[HSE06-D3(BJ)//r2SCAN+rVV10] bare wurtzite ZnO(10-10), reaction Zn* + 2 HCl(g) + 2 CO(g) → Zn vacancy holding 2 H + ZnCl2(CO)2(g) at a top Zn atom (originally bonded to 3 O), 1.34 nm² cell (remark: not checked against measurements): overall reaction energy per atom removed = -1.56 eV
[HSE06-D3(BJ)//r2SCAN+rVV10] ZnF₂ (110), reaction Zn* + 2 F* + HBr(g) → Zn vacancy + ZnFBr(g) + HF(g) at a top Zn atom (originally bonded to 5 F), 1.65 nm² surface cell (remark: r2SCAN+rVV10 missed its lab check on which materials etch): overall reaction energy per atom removed = 2.67 eV
[rev-vdW-DF2//r2SCAN+rVV10] α-AlF3(11-20), reaction Al* + 3 F* + 3 H2(g) → Al vacancy + AlH3(g) + 3 HF(g) at a top Al atom (originally bonded to 5 F), 1.39 nm² cell (remark: r2SCAN+rVV10 missed its lab check on which materials etch): overall reaction energy per atom removed = 8.63 eV
[RPBE//r2SCAN+rVV10] HfF4(100) with one added HfF4 unit, reaction Hf* + 4 F* + Hhfac(g) → HfF3(hfac)(g) + HF(g) at the added Hf atom (originally bonded to 6 F), 1.52 nm² cell (remark: r2SCAN+rVV10 missed its lab check on which materials etch): overall reaction energy per atom removed = 0.08 eV
[ωB97M-V//r2SCAN+rVV10] clean a-Al₂O₃, reaction Al* + 3 HCl(g) + TMEDA(g) → Al vacancy holding 3 H + AlCl3(TMEDA)(g) (TMEDA = tetramethylethylenediamine) at a top Al atom (originally bonded to 3 O), 1.11 nm² surface cell (remark: not checked against measurements; one patch of a glass that a learned potential made): overall reaction energy per atom removed = -3.91 eV
[ωB97M-V//r2SCAN+rVV10] Y₂O₃ bulk phase (Ia-3), etch reaction 1/2 Y2O3(s) + 3 HCl(g) + pyridine(g) → YCl3(py)(g) + 1.5 H2O(g) (py = pyridine) (remark: only r2SCAN+rVV10 has a lab check's verdict): overall reaction energy per atom removed = -0.35 eV
[RPBE//r2SCAN+rVV10] LaF₃ bulk phase (P-3c1), etch reaction LaF3(s) + CO(g) → LaF3(CO)(g) (remark: only r2SCAN+rVV10 has a lab check's verdict): overall reaction energy per atom removed = 2.14 eV
[HSE06-D3(BJ)//r2SCAN+rVV10] (100) surface of β-ZrF₄ with one ZrF₄ unit added, reaction Zr* + 4 F* + 2 Zn(C2H5)2(g) → ZrF2(C2H5)2(g) + 2 ZnF(C2H5)(g) at the added Zr atom (originally bonded to 6 F), 1.54 nm² surface cell (remark: r2SCAN+rVV10 missed its lab check on which materials etch): overall reaction energy per atom removed = 3.99 eV
[r2SCAN+rVV10] fluorinated bixbyite In2O3(111), with 3.4 F per nm², reaction In* + 3 F* + 3 HCOOH(g) → In vacancy + In(HCOO)3(g) + 3 HF(g) at a top In atom (originally bonded to 3 O and 3 F), 1.78 nm² cell (remark: this method missed its lab check on which materials etch): overall reaction energy per atom removed = 5.12 eV
[ωB97M-V//r2SCAN+rVV10] SrF₂ bulk phase (Fm-3m), etch reaction SrF2(s) + CH4(g) → SrF(CH3)(g) + HF(g) (remark: only r2SCAN+rVV10 has a lab check's verdict): overall reaction energy per atom removed = 7.35 eV
[ωB97M-V//r2SCAN+rVV10] NiO bulk phase (Fm-3m), etch reaction NiO(s) + 2 Hacac(g) → Ni(acac)2(g) + H2O(g) (remark: only r2SCAN+rVV10 has a lab check's verdict; another spin state is close in energy): overall reaction energy per atom removed = 0.58 eV
[RPBE//r2SCAN+rVV10] adatom on Ru(0001), reaction Ru* + 2 HCl(g) + PMe3(g) → RuCl2(PMe3)(g) + H2(g) at the added Ru atom (originally bonded to 3 Ru), 1.57 nm² surface cell (remark: not checked against measurements; another spin state is close in energy; its electronic state is in doubt): overall reaction energy per atom removed = -0.67 eV
[r2SCAN+rVV10] bare MgO(100), reaction Mg* + 2 Hhfac(g) → Mg vacancy holding 2 H + Mg(hfac)2(g) at a top Mg atom (originally bonded to 5 O), 1.41 nm² cell (remark: this method missed its lab check on which materials etch): overall reaction energy per atom removed = -0.41 eV
[HSE06-D3(BJ)//r2SCAN+rVV10] NiCl₂ (101̄4), reaction Ni* + 2 Cl* + DME(g) → Ni vacancy + NiCl2(DME)(g) (DME = 1,2-dimethoxyethane) at a top Ni atom (originally bonded to 5 Cl), 1.44 nm² surface cell (remark: not checked against measurements): overall reaction energy per atom removed = 1.94 eV
[ωB97M-V//r2SCAN+rVV10] glassy HfOF₂, reaction Hf* + 4 F* + 2 Al(CH3)3(g) → Hf vacancy + HfF2(CH3)2(g) + 2 AlF(CH3)2(g) at a top Hf atom (originally bonded to 6 F), 1.39 nm² surface cell (remark: r2SCAN+rVV10 missed its lab check on which materials etch; one site of one small amorphous model): overall reaction energy per atom removed = 3.39 eV
[r2SCAN+rVV10] ScF₃ bulk phase (Pm-3m), etch reaction ScF3(s) + HCOOH(g) → ScF2(HCOO)(g) + HF(g): overall reaction energy per atom removed = 3.38 eV
[rev-vdW-DF2//r2SCAN+rVV10] fluorinated anatase TiO₂(101), with 10.3 F per nm², reaction Ti* + 4 F* + 4 Hhfac(g) → Ti vacancy + Ti(hfac)4(g) + 4 HF(g) at a top Ti atom (originally bonded to 4 O and 2 F), 1.16 nm² surface cell (remark: r2SCAN+rVV10 missed its lab check on which materials etch): overall reaction energy per atom removed = 3.89 eV
[ωB97M-V//r2SCAN+rVV10] ZnCl₂ bulk phase (Pna21), etch reaction ZnCl2(s) + en(g) → ZnCl2(en)(g) (en = ethylenediamine) (remark: only r2SCAN+rVV10 has a lab check's verdict): overall reaction energy per atom removed = -0.16 eV
[RPBE//r2SCAN+rVV10] fluorinated (1̄11) facet of m-ZrO₂ carrying 18.0 F per square nanometre, reaction Zr* + 4 F* + H2(g) → Zr vacancy + ZrHF3(g) + HF(g) at a top Zr atom (originally bonded to already come out onto the surface, 6.4 Å from its site, and has 6 F), reconstructed surface, 1.33 nm² cell (remark: r2SCAN+rVV10 missed its lab check on which materials etch; the surface has many rebuilt forms, and lower ones may exist; the surface is metastable, as it has a lower form): overall reaction energy per atom removed = 3.01 eV
[ωB97M-V//r2SCAN+rVV10] β-ZrF₄(1̄11) slab, reaction Zr* + 4 F* + 4 HCl(g) → Zr vacancy + ZrCl4(g) + 4 HF(g) at a top Zr atom (originally bonded to 6 F), 1.80 nm² surface cell (remark: r2SCAN+rVV10 missed its lab check on which materials etch): overall reaction energy per atom removed = 3.62 eV
[ωB97M-V//r2SCAN+rVV10] a-HfO₂ with 6.7 F/nm², reaction Hf* + 4 F* + 3 HCOOH(g) → Hf vacancy + HfF(HCOO)3(g) + 3 HF(g) at a top Hf atom (originally bonded to 5 F and 1 O), 1.19 nm² surface cell (remark: r2SCAN+rVV10 missed its lab check on which materials etch; one patch of a glass that a learned potential made; the surface is metastable, as it has a lower form): overall reaction energy per atom removed = 4.78 eV
[rev-vdW-DF2//r2SCAN+rVV10] fluorinated β-Ga2O3(010), with 11.6 F per nm², reaction Ga* + 3 F* + 3 HBr(g) → Ga vacancy + GaBr3(g) + 3 HF(g) at a top Ga atom (originally bonded to 3 F and 2 O), 1.37 nm² cell (remark: r2SCAN+rVV10 missed its lab check on which materials etch; the surface is metastable, as it has a lower form): overall reaction energy per atom removed = 2.45 eV
[HSE06-D3(BJ)//r2SCAN+rVV10] glassy AlOF, reaction Al* + 3 F* + 2 HCOOH(g) → Al vacancy + AlF(HCOO)2(g) + 2 HF(g) at a top Al atom (originally bonded to 4 F and 2 O), reconstructed surface, 1.39 nm² cell (remark: r2SCAN+rVV10 missed its lab check on which materials etch; one site of one small amorphous model): overall reaction energy per atom removed = 5.06 eV
[r2SCAN+rVV10] adatom on Cu(111), reaction Cu* + HCl(g) + NH3(g) → CuCl(NH3)(g) + 0.5 H2(g) at the added Cu atom (originally bonded to 3 Cu), 1.37 nm² surface cell (remark: not checked against measurements): overall reaction energy per atom removed = -0.59 eV